Calculated properties

1. nickel monoaluminide (Pm-3m), surface step with line direction [1-11] on the (110) plane, unreconstructed monolayer-high step modeled by a (4 3 -1) vicinal slab with 8.2 Å terraces, site-averaged over Ni having 10 neighbors within a radius of 2.98 Å: DFT-PBEsol outward displacement from the bulk position normal to the vicinal surface -0.12 angstrom, average relative bond-length change Δd/d_bulk -2.0 %, mean energy of the filled d states (E_F set to zero) -1.99 eV